Compound & Case & Theory & Remark & In, Ga and H hyperfine-induced ESR width (SD of the full spectrum about its centre) [mT] & RMS field spread σ$_B$ of the whole In, Ga and H EPR hyperfine pattern about its center of gravity (largest single-nucleus contribution excluded) [mT] & Participation ratio P of the spin distribution (~170-atom cell, whole cell = 1) \\
\hline
a-InGaZnO$_4$ (low density, 4.75 g/cc) & O vacancy with two H 3.0 Å away (charge +1; as H2; the missing O was bonded to 1 Ga and 2 Zn; the metals nearest to the vacant site are Ga at 1.8 Å, Zn at 2.6 Å, Zn at 2.8 Å, In at 3.1 Å and Ga at 3.7 Å) & LAK on r2SCAN geometries & not checked against measurements; a learned potential made the glass; the structure isn't a minimum in HSE06; this form is never the stable one in HSE06 & 121.1 & 3.9 & 0.025 \\